{"formula": "In4Ag5", "sg": "P-1, No. 2", "case": "neutral silver on the indium site (Ag_In) (next to 9 Ag and 3 In), supercell size: 36 atoms, chemical potential limit: In-rich", "xc": "PET-OMAD-S (machine-learned potential)", "remark": "doubtful", "formation energy [eV]": -0.04}
{"formula": "Mo2SiGe3", "sg": "Cm, No. 8", "case": "neutral vacancy on the silicon sublattice (V_Si), 36-atom host supercell, chemical potentials taken from the elemental phases", "xc": "GAM", "remark": "doubtful: it includes the strain energy of another functional's geometry", "formation energy [eV]": 4.49}
{"formula": "MnY2S4", "sg": "Cmc21, No. 36", "case": "neutral vacancy on the yttrium sublattice (V_Y) (7-fold site), 28-atom host supercell, chemical potentials taken from the elemental phases", "xc": "HSE06 hybrid DFT", "remark": "not the ground state; doubtful: it includes the strain energy of another functional's geometry", "formation energy [eV]": 8.90}
{"formula": "HgCd3Mg2Te6", "sg": "P-4m2, No. 115", "case": "neutral magnesium self-interstitial (Mg_i), 24-atom host supercell, chemical potentials taken from the elemental phases", "xc": "rev-vdW-DF2", "remark": "doubtful: it includes the strain energy of another functional's geometry", "formation energy [eV]": -0.21}
{"formula": "Mg3GaAlN4", "sg": "Cc", "case": "neutral Ga-on-Al antisite, 36-atom cell, from the pure elements", "xc": "GGA-PBEsol", "formation energy [eV]": 1.86}
{"formula": "Fe4NbTi", "sg": "F-43m, No. 216", "case": "neutral niobium on the titanium site (Nb_Ti), 24-atom host supercell, chemical potentials taken from the elemental phases", "xc": "SevenNet-0 (machine-learned potential)", "formation energy [eV]": 0.60}
{"formula": "SnRh3Sr2", "sg": "R-3m, No. 166", "case": "neutral tin on the rhodium site (Sn_Rh), 24-atom host supercell, chemical potentials taken from the elemental phases", "xc": "HSE06 hybrid DFT", "remark": "doubtful: it includes the strain energy of another functional's geometry", "formation energy [eV]": 0.00}
{"formula": "SnSb3", "sg": "Pmm2", "case": "neutral H interstitial, 32-atom cell, Sn-rich", "xc": "PET-OMAD-S (machine-learned potential)", "formation energy [eV]": 0.83}
{"formula": "Ga6PAs4Sb", "sg": "Pm, No. 6", "case": "neutral vacancy on the gallium sublattice (V_Ga) (next to 2 As, 1 P and 1 Sb), 24-atom host supercell, chemical potentials taken from the elemental phases", "xc": "HSE06 hybrid DFT", "remark": "doubtful: it includes the strain energy of another functional's geometry", "formation energy [eV]": 3.55}
{"formula": "FeRu2Nb", "sg": "P4/mmm, No. 123", "case": "neutral vacancy on the ruthenium sublattice (V_Ru), 32-atom host supercell, chemical potentials taken from the elemental phases", "xc": "BEEF-vdW", "remark": "doubtful: it includes the strain energy of another functional's geometry", "formation energy [eV]": 1.82}
{"formula": "Cd2HgSeTe2", "sg": "Cm", "case": "neutral Cd-on-Hg antisite, 36-atom cell, from the pure elements", "xc": "PBEsol+D3", "remark": "doubtful: it includes the strain energy of another functional's geometry", "formation energy [eV]": -0.43}
{"formula": "CsB3H8", "sg": "Cmcm", "case": "neutral H vacancy (site 2 of 3), 72-atom cell, from the pure elements", "xc": "r2SCAN meta-GGA", "formation energy [eV]": 1.30}